amorphous AlLaOx (Al:La = 87:13); DFT-r2SCAN (remark: a learned potential made the glass); static dielectric constant 10.8
amorphous indium tin zinc oxide (Sn/(In+Sn+Zn) = 0.24, Zn/(In+Sn+Zn) = 0.11); DFT-r2SCAN (remark: a learned potential made the glass); static dielectric constant 16.9
amorphous Zn0.49Zr0.28Ga0.16Sn0.07Ox; DFT-r2SCAN (remark: a learned potential made the glass); static dielectric constant 17.2
amorphous Al0.88Hf0.12Ox; DFT-r2SCAN (remark: a learned potential made the glass); static dielectric constant 9.45
amorphous Si0.64Al0.36Ox; DFT-r2SCAN (remark: a learned potential made the glass); static dielectric constant 4.95
amorphous Zn0.32Al0.31In0.28Sn0.09Ox; DFT-r2SCAN (remark: a learned potential made the glass); static dielectric constant 11.7
amorphous Ge40S54Te6; DFT-r2SCAN (remark: a learned potential made the glass); static dielectric constant 10.9
amorphous La0.41Zr0.3Ta0.29Ox; DFT-r2SCAN (remark: a learned potential made the glass); static dielectric constant 23.6
amorphous In69Sn21Zn10 oxide; DFT-r2SCAN (remark: a learned potential made the glass); static dielectric constant 15.7
amorphous germanium-selenium-sulfur (50 at.% Ge, 20 at.% Se and 30 at.% S); DFT-r2SCAN (remark: a learned potential made the glass); static dielectric constant 19.9
amorphous In0.84Si0.16Ox; DFT-r2SCAN (remark: a learned potential made the glass); static dielectric constant 14.6
amorphous Si0.64Ge0.31P0.05Ox; DFT-r2SCAN (remark: a learned potential made the glass); static dielectric constant 4.55
amorphous silicon magnesium oxynitride (Si0.93Mg0.07O0.965N0.643); DFT-r2SCAN (remark: a learned potential made the glass); static dielectric constant 5.93
amorphous HfTeOx (Hf:Te = 92:8); DFT-r2SCAN (remark: a learned potential made the glass); static dielectric constant 18.8
amorphous zirconium magnesium strontium oxynitride (Zr0.8Mg0.12Sr0.08O1.377N0.282); DFT-r2SCAN (remark: a learned potential made the glass); static dielectric constant 21.9
amorphous La0.33Si0.28Hf0.21Sr0.18Ox; DFT-r2SCAN (remark: a learned potential made the glass); static dielectric constant 15.1
amorphous In44Ga34Sn22 oxide; DFT-r2SCAN (remark: a learned potential made the glass); static dielectric constant 14.7
amorphous zirconium silicon oxynitride (Zr0.57Si0.43ON0.667); DFT-r2SCAN (remark: a learned potential made the glass); static dielectric constant 16.4
amorphous Sn0.43Ge0.29In0.28Ox; DFT-r2SCAN (remark: a learned potential made the glass); static dielectric constant 13.8
amorphous Ta0.59Y0.41Ox; DFT-r2SCAN (remark: a learned potential made the glass); static dielectric constant 19.7
amorphous In0.81W0.13Al0.06Ox; DFT-r2SCAN (remark: a learned potential made the glass); static dielectric constant 16.7
amorphous In0.35Mg0.29Sn0.23Hf0.13Ox; DFT-r2SCAN (remark: a learned potential made the glass); static dielectric constant 15.5
amorphous Al0.66Hf0.21Si0.13Ox; DFT-r2SCAN (remark: a learned potential made the glass); static dielectric constant 10.3
amorphous Nb57Hf31Ta12 oxide; DFT-r2SCAN (remark: a learned potential made the glass); static dielectric constant 16.9